Simulation summary

Rh4Pd(001) surface in Immm, 20.2 Å film
functional: r2SCAN+D3(BJ)
calculated E_gap: 0.00 eV

SrCaTi2O6(100) surface in I-42m, 10.8 Å film
functional: DFT-LDA
calculated E_gap: 2.49 eV

SrIn2Ge2O8 in P-3
functional: HSE
calculated E_gap: 3.97 eV

CaCuO2 in Cmcm
functional: HSE12s
calculated E_gap: 0.00 eV
expt.: CaCuO2 (P4/mmm): band gap 1.5 eV

CaMg3La2Pt4 in C222
functional: SCAN+rVV10
calculated E_gap: 0.00 eV

Au2Ag7Ga2(110) surface in C2/m, 13.9 Å film
functional: HSE
calculated E_gap: 0.00 eV

BaPd2Al5(010) surface in Immm, 11.0 Å film
functional: BEEF-vdW
calculated E_gap: 0.00 eV

Hf2SnS4Se2 in Cm, sheet, 1 layer
functional: GLLB-SC
calculated E_gap: 1.61 eV

Cs3VO2S2(100) surface in Imm2, 16.3 Å film
functional: HISS
calculated E_gap: 3.64 eV

Pt5Ag6, (100) film, about 9 Å thick ({211} on the underlying cubic axes), with Au for the outermost Pt
functional: vdW-DF-cx
calculated E_gap: 0.00 eV

MnSn2O2Cl2 in C2/m
functional: rVV10
remark: not the ground state
calculated E_gap: 0.74 eV

V4Mo4Cr in I4/mmm
functional: HSE
calculated E_gap: 0.00 eV

In4GaPSb4 in Cm
functional: HISS
calculated E_gap: 0.62 eV

NbVGe2Sb2 in P4mm
functional: HSE
calculated E_gap: 0.00 eV

YCo2Zn in R3m
functional: HSE
calculated E_gap: 0.00 eV

dicopper tin trisulfide (Cu2SnS3) in Cmc21
functional: HSEsol
calculated E_gap: 0.69 eV

PdNiZnIn in F-43m, (110) surface, 6.5 Å film
functional: HSE
calculated E_gap: 0.00 eV

Ti8Al(001) surface in I4/mmm, 5.9 Å film
functional: HSE03
calculated E_gap: 0.00 eV

TiIn3(100) surface in I4/mmm, 4.2 Å film
functional: HSE
calculated E_gap: 0.00 eV

CoC4N2H8O4 in C2/m, sheet, 1 layer
functional: r2SCAN+D3(BJ)
remark: doubtful: two programs disagree under rVV10
calculated E_gap: 1.46 eV

Co3PdNi2 in P3m1
functional: HSE
calculated E_gap: 0.00 eV

Zr6VGa2, (10-10) film, about 13 Å thick (on the ordered crystal's own axes), with Sn for the outermost Ga
functional: HSE
calculated E_gap: 0.00 eV

CoAlF6(10-10) surface in R-3, 4.3 Å film
functional: HSE
remark: doubtful: the cells may differ in a second way, such as a distortion that only some of them made, so their differences needn't come from the stated change
calculated E_gap: 3.51 eV

Sr3AgIn in Cmcm, (001) surface, 8.5 Å film
functional: HSE
calculated E_gap: 0.00 eV